Simulation summary

dissociative attachment (e + Ca(O2CH) → O2CH⁻ + Ca, gas phase) / CCSD(T)//ωB97X-D3(BJ) (remark: not checked against measurements) / thermodynamic threshold (T = 0 K) 1.27 eV
gaseous IrMe(CO)4, name: tetracarbonyl(methyl)iridium / ωB97X-D3(BJ) / length of the shortest bond between central Ir and ligand C 1.947 Å / longest centre–ligand distance r_max(Ir–C) 2.165 Å / C-Ir-C bond angle (min.) 84 degrees / largest C–Ir–C bond angle 180 degrees
monoclinic HfO2 (P21/c), Mg on Hf's site, net spin 1 μB at charge +1 and 0 μB at charge 0 / DD-r2SCAN (remark: the same atoms are lower as another defect; such values missed their lab check) / vertical photoluminescence energy for electron capture at charge +1 3.88 eV
MgO (Fm-3m), Ag on Mg's site, in its lowest form at each charge / HSE (remark: the supercell may bias an open shell's anisotropy; not checked against measurements) / (+1/0) charge transition level above the VBM at -1.5% hydrostatic volume change 1.676 eV / (+1/0) charge transition level above the VBM at +1.5% hydrostatic volume change 1.615 eV / charge transition level ε(+1/0) relative to the VBM at -2% biaxial strain in the (001) plane, most favorable defect orientation 1.487 eV / charge transition level ε(+1/0) relative to the VBM at +2% biaxial strain in the (001) plane, most favorable defect orientation 1.453 eV / CTL (+1/0) from the valence band edge at -1% strain, [110] uniaxial loading, most favourable orientation 1.588 eV / CTL (+1/0) from the valence band edge at +1% strain, [110] uniaxial loading, most favourable orientation 1.564 eV
single gas-phase pair of neutral Ag and Cs atoms, lowest electronic state found, relative to the separate atoms / scalar-relativistic PBE0 (remark: not checked against measurements) / pair interaction energy at an interatomic distance of 0.8 Å 719.8 eV / pair interaction energy at an interatomic distance of 0.9 Å 457.3 eV / pair interaction energy at an interatomic distance of 1 Å 288.0 eV / pair interaction energy at an interatomic distance of 1.1 Å 182.4 eV / pair interaction energy at an interatomic distance of 1.2 Å 117.1 eV / pair interaction energy at an interatomic distance of 1.3 Å 76.34 eV
gas-phase dissociative ionization e⁻ + TiCl3(NHtBu) → TiCl2(NHtBu) + Cl⁺ + 2 e⁻ / PBE0-D3(BJ)//ωB97X-D3(BJ) (remark: not checked against measurements) / thermodynamic threshold (T = 0 K) 17.03 eV
wurtzite Ga0.75Sc0.25N containing 50 at.% aluminum relative to total cations, stress-free, one quasi-random Al24Sc12Ga12N48 cell / LDA / lattice parameter a 3.214 Å / cell length c 5.017 Å
amorphous form of In2O3, O atom (neighbours In at 2.05 Å (which has 4 O), In at 2.12 Å (6 O), In at 2.20 Å (5 O); 2.12 Å from the defect) at an O vacancy (charge +2; the missing O was bonded to 4 In; nearest metals In at 2.2 Å, In at 2.5 Å, In at 2.9 Å, In at 3.0 Å and In at 3.6 Å) / HSE06 on r2SCAN geometries (remark: such values missed their lab check; a learned potential made the glass) / ¹⁷O quadrupolar coupling constant C_Q -2.54 MHz / η_Q 0.55
a-InGaZnO4 cooled at a rate of 3 × 10¹² K/s, Ga atom (bonded to 4 O; 3.25 Å from the defect) at an O vacancy (charge +2; the missing O was bonded to 1 In, 1 Ga and 2 Zn; nearest metals Zn at 1.8 Å, Zn at 1.8 Å, Ga at 2.7 Å, In at 3.0 Å and Zn at 3.0 Å) / r²SCAN (remark: not checked against measurements; a learned potential made the glass; includes a lasting rearrangement of the glass; without the cell's charged background, about 0.2 eV higher per unit of positive charge; with the core hole its sign may differ) / initial-state Ga 1s core-level shift (CLS) from the mean Ga binding energy in the defect-free film -0.05 eV / initial-state Ga 1s core-level binding energy shift relative to the same atom in the defect-free structure 0.14 eV
rock-salt MgO with 4 Be for Mg in 16 formula units, one quasi-random cell, stress-free, space group P1, pseudocubic axes a ≤ b ≤ c, single domain at 0 K and fixed strain / r2SCAN+rVV10 with PBEsol's Born charges and ε∞ (remark: this method missed its lab check; r2SCAN+rVV10 misses the rise in permittivity seen in real (Be,Mg)O films) / lowest principal static dielectric constant 8.69 / second-largest eigenvalue of the total (electronic + ionic) dielectric tensor 9.09 / largest principal component of the total (electronic + ionic) static dielectric tensor 11.0
wurtzite Al0.67Sc0.33N containing 2.08 at.% indium relative to total cations, stress-free, one quasi-random Al31Sc16InN48 cell / r2SCAN+rVV10 (remark: this method missed its lab check) / kt2 (electromechanical coupling) 20.7 %
gas-phase reaction H2O + Si(OCH3)(OSiH3)3 → CH3OH + Si(OH)(OSiH3)3, second reactant: a molecular model of a methoxy group; surface modeled: silica / PW6B95-D3(BJ)//ωB97X-D3(BJ) (remark: not checked against measurements) / 298 K activation enthalpy for the singlet channel measured from the separated-reactant asymptote 79.8 kJ/mol
one Rh atom on a perfect, vacancy-free 1T-HfSe2 ML sheet (freestanding) / HSE06+rVV10 on r2SCAN+rVV10 geometries (remark: the same calculation in r2SCAN+rVV10 missed its lab check; may not be converged) / transition-state energy for penetration relative to the free atom -2.19 eV
La vacancy on the Si-terminated (001) surface of ThSi2-type LaSi2, ideal cut, lowest-energy termination / RPBE (remark: the same calculation in r2SCAN missed its lab check on pure metals' adatoms; its lowest form is 2 × Si vacancy plus Si on La's site plus Si adatom; a lower path may exist; this ideal face wouldn't be stable in equilibrium) / diffusion barrier along the faster of two orthogonal surface directions 3.13 eV / saddle-point energy relative to the unreconstructed defect (along the faster of two perpendicular surface axes) 0.57 eV / hopping barrier in the slower of two perpendicular in-plane directions 3.24 eV / migration barrier counted from the lowest metastable state on its path (along the slower of two perpendicular surface axes) 3.19 eV / saddle-point energy relative to the unreconstructed defect (along the slower of two perpendicular surface axes) 0.68 eV
ordered Sc0.125Al0.875N (Cm), substitutional C on the N site (C(N)), an ordered alloy, on the 4b site with 3 Al + 1 Sc neighbours at a mean 1.91 Å / r²SCAN (remark: this charge state isn't settled) / minimum C–Al interatomic distance in charge state +1 1.96 Å / magnitude of the C displacement from its lattice site for defect charge +1 0.17 Å
Cu (Fm-3m), (111) cleavage with Pd replacing Cu atoms at the fracture plane, 4.52 Pd per nm² or 1 per 4 primitive cells of the plane, neutral cell, cut between atomic planes 2.06 Å apart / r2SCAN+rVV10 on r2SCAN geometries (remark: the same calculation in r2SCAN missed its lab check) / E_seg per Pd atom (bulk → relaxed cleavage surface, negative values weaken cohesion) -0.12 eV / relative change in relaxed work of separation with respect to the pure crystal -2.3 %
gas-phase dissociative electron attachment e⁻ + HfF4(OMe2) → HfF4⁻ + Me2O / PBE0-D3(BJ)//ωB97X-D3(BJ) (remark: not checked against measurements) / thermodynamic threshold (T = 0 K) 0.41 eV
SOCl2/anatase TiO2(101) adsorption system with a bare substrate, coverage 0.86 per nm², intact / rev-vdW-DF2//r2SCAN+rVV10 (remark: not checked against measurements) / E_ad (negative values indicate attraction to the surface) -0.67 eV
gas-phase reaction Zr(nPr)(OMe)3 → ZrH(OMe)3 + propene / PBE0-D3(BJ) (remark: not checked against measurements) / 298 K reaction enthalpy 117.3 kJ/mol / reaction entropy at 298 K and 1 bar 158 J/(mol K)
the gas-phase dissociative electron attachment e⁻ + BCl2(NEt2) → BCl(NEt2) + Cl⁻ / B2GP-PLYP-D3(BJ)//ωB97X-D3(BJ) (remark: not checked against measurements) / thermodynamic threshold (T = 0 K) 1.60 eV
OH adsorbed on Rh(111) with a precoverage of 9.9 CO nm⁻², 1.01 nm² cell / RPBE//rev-vdW-DF2 (remark: the same calculation in rev-vdW-DF2 missed its lab check on clean surfaces) / energy of formation from H2O(g) and H2(g) 1.01 eV / adsorption energy difference from the bare surface (positive if weaker) 0.48 eV
reaction Ta((CH3)3CN)(NH3)* → Ta((CH3)3CN)* + NH3* on N-terminated ε-TaN(10-11) / optB88-vdW//rev-vdW-DF2 (remark: this method puts whole depositions too far uphill) / Δ_rE for separately adsorbed species -0.34 eV
amorphous In-Ga-Zn-O (In:Ga:Zn = 2:1:1), O atom (bonded to 2 In and 1 Ga; 2.14 Å from the defect) at interstitial H (charge -1; as a hydroxyl; nearest metals In at 2.4 Å, In at 2.6 Å, Zn at 2.6 Å, In at 2.6 Å and In at 3.3 Å) / LAK on r2SCAN geometries (remark: such values missed their lab check; a learned potential made the glass; it may ionize in a larger cell; metals trap two of the electrons, and in HSE06 such forms are almost never as stable as charge +1) / ¹⁷O quadrupolar coupling constant C_Q 4.26 MHz
polar o-phase (Pca21) Hf0.5Zr0.5O2(001) with RuAl(110) top and bottom contacts shorted together, 8 cation planes thick, ordered alloy, CsCl-type RuAl strained to fit the film, abrupt single-domain model, polarization counted from cubic fluorite / spin-polarized r2SCAN+rVV10 on geometries relaxed without spin (remark: the same calculation in HSE06 missed its lab check) / Schottky barrier for electrons Φ_Bn (P away from the contact) 1.69 eV / electron injection barrier at the electrode to which the polarization points 1.57 eV / hole barrier height for polarization directed away from the interface 2.93 eV / depth of the valence-band maximum below the electrode Fermi level (P toward the interface) 3.05 eV